First-principles data

We ran LAK with a full core hole on r2SCAN geometries on an O atom (neighbours In at 2.18 Å (which has 5 O), In at 2.22 Å (5 O), In at 2.26 Å (6 O), In at 2.27 Å (5 O)) in melt-quenched amorphous InGaZnO4 (quench rate 270 K/ps) (sample 8, generated by quenching, no defect introduced, smeared by 1 eV, energy axis anchored to the peak position measured for ZnO) (remark: not checked against measurements; a learned potential made the glass) and found that its σ_peak (O K-edge absorption, 1st of 3 peaks) is 0.99 Mb, its oxygen K-edge photoabsorption cross section at peak 2 of 3 is 0.84 Mb and its σ_abs at the 3rd of 3 O K-edge peaks is 0.45 Mb.

We ran LAK with a full core hole on r2SCAN geometries on an O atom (neighbours Ga at 1.84 Å (which has 4 O), Ga at 1.85 Å (4 O), Ga at 2.01 Å (5 O)) in a-Ga-Zn-O (cation ratio Ga:Zn = 1:1) (sample 4, generated by quenching, no defect introduced, smeared by 1 eV, energy axis anchored to the peak position measured for ZnO) (remark: not checked against measurements; a learned potential made the glass) and found that its σ_peak (O K-edge absorption, 1st of 3 peaks) is 1.41 Mb, its oxygen K-edge photoabsorption cross section at peak 2 of 3 is 0.81 Mb and its σ_abs at the 3rd of 3 O K-edge peaks is 0.59 Mb.

When an O atom (neighbours Ga at 1.86 Å (which has 4 O), Zn at 1.99 Å (4 O), Zn at 2.00 Å (4 O), Zn at 2.09 Å (4 O)) in a-Ga-Zn-O (cation ratio Ga:Zn = 2:1) (sample 1, generated by quenching, no defect introduced, smeared by 1 eV, energy axis anchored to the peak position measured for ZnO) is calculated with r2SCAN with half a core hole (remark: not checked against measurements; a learned potential made the glass), the σ_peak (O K-edge absorption, 1st of 3 peaks) is 1.25 Mb, the oxygen K-edge photoabsorption cross section at peak 2 of 3 is 1.24 Mb and the σ_abs at the 3rd of 3 O K-edge peaks is 0.46 Mb.

When an O atom (neighbours In at 2.14 Å (which has 5 O), In at 2.24 Å (6 O), In at 2.26 Å (5 O), In at 2.30 Å (6 O)) in amorphous phase of In-Ga-Zn-O with 2:1:3 cation stoichiometry (sample 4, generated by quenching, no defect introduced, smeared by 1 eV, energy axis anchored to the peak position measured for ZnO) is calculated with LAK with a full core hole on r2SCAN geometries (remark: not checked against measurements; a learned potential made the glass), the σ_peak (O K-edge absorption, 1st of 3 peaks) is 1.33 Mb, the oxygen K-edge photoabsorption cross section at peak 2 of 3 is 0.71 Mb and the σ_abs at the 3rd of 3 O K-edge peaks is 0.43 Mb.